Calculated properties

Ra<sub>2</sub>Eu(BO<sub>3</sub>)<sub>2</sub> (C2/m) was studied in hybrid DFT (HSE06), where its calculated band gap equals 1.71 eV.

Within DFT (r2SCAN), K<sub>2</sub>CdZn<sub>2</sub>O<sub>4</sub> (C2/m) is found to have a field gradient Vzz (Zn) of 6.44 ×10²¹ V/m², a field gradient's asymmetry (Zn) of 0.34, a quadrupole coupling size (Zn) of 19.0 MHz and a highest NQR line (Zn) of 5.57 MHz.

Within r2SCAN shifted to the HSE06 gap, La<sub>3</sub>O<sub>3</sub>Cl (R-3) is found to have a refractive index at 589 nm (across c) of 2.25 and a refractive index at 589 nm (along c) of 1.82.

CaIn<sub>2</sub>TiO<sub>6</sub> (R3) was studied in DFT (r2SCAN), where its electrons per atom (filled shells, In 5s) equals 0.6, its band centre from the valence band top (filled shells, In 5s) equals -4.63 eV, its electrons per atom (filled shells, In 5p) equals 0.7, its band centre from the valence band top (filled shells, In 5p) equals -2.82 eV, its electrons per atom (filled shells, Ti 3d) equals 1.9 and its band centre from the valence band top (filled shells, Ti 3d) equals -2.68 eV.

K3Sc2US6 (C2/m) was studied in DFT (r2SCAN), where its energy above hull equals 14 meV/atom, its cohesive energy equals 4.76 eV/atom, its density equals 3.59 g/cm³ and its formation energy with spin-orbit coupling equals -1.937 eV/atom.

K<sub>2</sub>ReF<sub>7</sub> (C2/c) was studied in DFT (r2SCAN), where its electron density of states mass equals 29 m_e, its effective density of conduction states at 300 K equals 3.9e+21 per cm³, its distance to the next conduction band of its spin equals 0.08 eV, its hole density of states mass equals 30 m_e, its effective density of valence states at 300 K equals 4.2e+21 per cm³ and its distance to the next valence band of its spin equals 0.10 eV.

IrPdSb<sub>4</sub> (P2<sub>1</sub>/c) was studied in DFT (r2SCAN), where its field gradient Vzz (Pd) equals -1.86 ×10²¹ V/m², its field gradient's asymmetry (Pd) equals 0.83, its quadrupole coupling size (Pd) equals 29.7 MHz and its highest NQR line (Pd) equals 8.08 MHz.

Within r2SCAN shifted to the HSE06 gap + spin-orbit coupling, Pb(OH)Br (lead bromide hydroxide) (Pnma) is found to have a refractive index at 589 nm (along a) of 2.21, a refractive index at 589 nm (along b) of 2.27 and a refractive index at 589 nm (along c) of 2.31.

Ti<sub>2</sub>Zn<sub>2</sub>Ga (Cmmm) was studied in DFT (r2SCAN), where its field gradient Vzz (Ti) equals 2.43 ×10²¹ V/m², its field gradient's asymmetry (Ti) equals 0.01, its quadrupole coupling size (Ti) equals 14.5 MHz, its highest NQR line (Ti) equals 3.10 MHz, its field gradient Vzz (Zn) equals 3.79 ×10²¹ V/m² and its field gradient's asymmetry (Zn) equals 0.87.

Within hybrid DFT (HSE06), C6H14N8O4S2 (C2/c) is found to have a calculated band gap of 4.57 eV.

Within DFT (r2SCAN), NaLaBe<sub>2</sub>H<sub>8</sub> (P-3) is found to have a quadrupole coupling size (La) of 43.9 MHz, a highest NQR line (La) of 9.41 MHz, a field gradient Vzz (Be) of 0.42 ×10²¹ V/m², a field gradient's asymmetry (Be) of 0.00, a quadrupole coupling size (Be) of 0.542 MHz and a highest NQR line (Be) of 0.271 MHz.

Ni<sub>2</sub>IrAu (P4/mmm) was studied in hybrid DFT (HSE06), where its calculated band gap equals 0.00 eV.

Within DFT (r2SCAN), Mg3(OH)2F4 (Pnnm) is found to have a field gradient Vzz (O) of 12.3 ×10²¹ V/m², a field gradient's asymmetry (O) of 0.01, a quadrupole coupling size (O) of 7.63 MHz, a highest NQR line (O) of 2.29 MHz, a field gradient Vzz (H) of 4.39 ×10²¹ V/m² and a field gradient's asymmetry (H) of 0.02.

LaZn<sub>2</sub>AlSi (Imm2) was studied in DFT (r2SCAN), where its electrons per atom (filled shells, Al 3p) equals 2.5, its band centre from the Fermi level (filled shells, Al 3p) equals -3.78 eV, its electrons per atom (filled shells, Si 3p) equals 3.2 and its band centre from the Fermi level (filled shells, Si 3p) equals -3.50 eV.

Within DFT (r2SCAN), Li<sub>2</sub>Sr<sub>4</sub>Cd<sub>3</sub>P<sub>6</sub> (Cmcm) is found to have a hole mass (along a) of 0.24 m_e, a hole mass (along b) of 0.86 m_e and a hole mass (along c) of 4.8 m_e.

Within DFT (r2SCAN), Pb<sub>4</sub>Zr<sub>3</sub>TiO<sub>12</sub> (PZT 75/25) (Cm) is found to have a gap slope with pressure of -14.8 meV/GPa, a calculated gap slope with log volume of 1.81 eV and a hydrostatic bulk modulus of 122 GPa.

Within DFT (r2SCAN), Sc<sub>2</sub>SbS (R3m) is found to have a volume of 21.4 Å³/atom.

HgSb<sub>2</sub> (Cmcm) was studied in r2SCAN+rVV10, where its plasma frequency equals 6.19 eV, its rms Fermi velocity equals 10.7 ×10⁵ m/s, its resistivity times mean free path equals 15.2 ×10⁻¹⁶ Ω m², its lowest plasma frequency equals 3.45 eV, its highest plasma frequency equals 9.50 eV and its resistivity times mean free path along best axis equals 7.23 ×10⁻¹⁶ Ω m².

Within DFT (r2SCAN), Hf<sub>2</sub>PTe (P6<sub>3</sub>/mmc) is found to have a nearest neighbours (Hf–P) of 2.54 Å and a nearest neighbours (Hf–Te) of 3.00 Å.

Within DFT (r2SCAN), LuAlO3 (Imma) is found to have an elastic constant (C11) of 397 GPa, an elastic constant (C12) of 102 GPa, an elastic constant (C13) of 118 GPa, an elastic constant (C22) of 314 GPa, an elastic constant (C23) of 151 GPa and an elastic constant (C33) of 475 GPa.

Pd9InBi2 (P4/mmm) was studied in DFT (r2SCAN), where its electrons per atom (filled shells, Bi 6s) equals 1.7, its band centre from the Fermi level (filled shells, Bi 6s) equals -11.48 eV, its electrons per atom (filled shells, Bi 6p) equals 2.9 and its band centre from the Fermi level (filled shells, Bi 6p) equals -4.80 eV.

Within r2SCAN+rVV10, Na<sub>4</sub>Cd<sub>3</sub>(CO<sub>3</sub>)<sub>4</sub>(OH)<sub>2</sub> (P2<sub>1</sub>/c) is found to have a nearest neighbours (H–O) of 0.98 Å, a nearest neighbours (C–O) of 1.26 Å, a nearest neighbours (Cd–O) of 2.19 Å and a nearest neighbours (Na–O) of 2.30 Å.

Within DFT (r2SCAN), Ti<sub>2</sub>IrPdCu<sub>2</sub>Al<sub>2</sub> (P-4m2) is found to have a states at the Fermi level per eV per atom of its element (Ti 3d) of 1.24, a states at the Fermi level per eV per atom of its element (Ir 5d) of 0.41, a states at the Fermi level per eV per atom of its element (Pd 4d) of 0.12, a states at the Fermi level per eV per atom of its element (Cu 3d) of 0.25 and a states at the Fermi level per eV per atom of its element (Al 3p) of 0.33.

HfGa<sub>2</sub> (Imma) was studied in DFT (r2SCAN), where its formation energy equals -0.49 eV/atom.

Within r2SCAN+U, Ta<sub>2</sub>VO<sub>6</sub> (P4<sub>2</sub>/mnm) is found to have a magnetic moment of 0.00 μB/atom.

Within DFT (r2SCAN), Hf5Ru6In (Immm) is found to have a states at the Fermi level of 0.22 per eV per atom.

AsTe<sub>2</sub> (C2/m) was studied in r2SCAN+rVV10, where its calculated band gap equals 0.00 eV.

Within DFT (r2SCAN), ScNi<sub>4</sub>P<sub>2</sub> (P4<sub>2</sub>/mnm) is found to have a mean Bader charge (Sc) of 1.65 e, a mean Bader charge (Ni) of -0.02 e and a mean Bader charge (P) of -0.78 e.

Y<sub>5</sub>NiS<sub>4</sub> (C2/m) was studied in DFT (r2SCAN), where its interband ε2 (3 eV) equals 5.4 and its interband ε2 (5 eV) equals 5.5.

Within r2SCAN shifted to the HSE06 gap, Rb<sub>2</sub>SeO<sub>3</sub> (P321) is found to have a refractive index at 589 nm (across c) of 1.69 and a refractive index at 589 nm (along c) of 1.60.

Within r2SCAN+rVV10, NaLiPbCl<sub>4</sub> (Imma) is found to have a hole mass (along c) of 0.75 m_e, a hole mass (along a) of 2.5 m_e and a hole mass (along b) of 2.8 m_e.

Within DFT (r2SCAN), Co<sub>4</sub>AgAl<sub>5</sub> (P4/mmm) is found to have a calculated band gap of 0.00 eV.